First-principles data

Q: What does DFT (r2SCAN) give for tetragonal SrCo4B4 [P4_2/n]?
A: The electronic DOS at the Fermi energy is 0.32 per eV per atom.

Task: estimate the r2SCAN+rVV10 result for tetragonal Sr(PF6)2 [P-4m2].
Answer: mean Sr Bader volume 15.8 Å³, mean P Bader volume 2.2 Å³ and mean F Bader volume 14.3 Å³

Q: What does DFT (r2SCAN) give for hexagonal Ti4CuC2S [P-6m2]?
A: The free-carrier plasma frequency is 3.00 eV, the root-mean-square Fermi velocity is 3.22 ×10⁵ m/s, the ρ0 × λ is 19.2 ×10⁻¹⁶ Ω m², the min. plasma freq. is 2.31 eV, the maximum plasma frequency is 3.29 eV and the ρλ product along the best axis is 16.4 ×10⁻¹⁶ Ω m².

Q: What does DFT (r2SCAN) give for tetragonal La2RhIr3Sb4 [P-4m2]?
A: The Ir–Sb nearest-neighbor distance is 2.60 Å, the Rh–Sb nearest-neighbor distance is 2.67 Å and the La–Rh nearest-neighbor distance is 3.45 Å.

Q: What does DFT (r2SCAN) give for tetragonal Mn6Zn2CN [P4/mmm]?
A: The free-carrier plasma energy without interband screening is 3.14 eV, the smallest eigenvalue of the unscreened plasma frequency tensor is 2.65 eV, the energy of the lowest plasmon mode is 15.07 eV, the solar absorptivity of the opaque material is 51 %, the T_lum (film thickness 10 nm) is 26 % and the hyperbolic bandwidth is 0.00 eV.

Task: estimate the DFT (r2SCAN) result for rhombohedral CePuP2 [R-3m].
Answer: cerium site moment 0.77 μB, plutonium site moment 4.69 μB and phosphorus site moment -0.11 μB

Task: estimate the DFT (r2SCAN) result for rhombohedral Sc8AsP3Te3 [R-3m].
Answer: resistivity–mean free path product along the worst axis 71.7 ×10⁻¹⁶ Ω m²

Task: estimate the DFT (r2SCAN) result for Ba5Al6 [P-6m2].
Answer: G 17.7 GPa, Young's modulus 44.0 GPa, Poisson ratio (ν) 0.24, calculated density 3.92 g/cm³, hydrostatic bulk modulus 28.6 GPa and elastic anisotropy (universal index) 0.12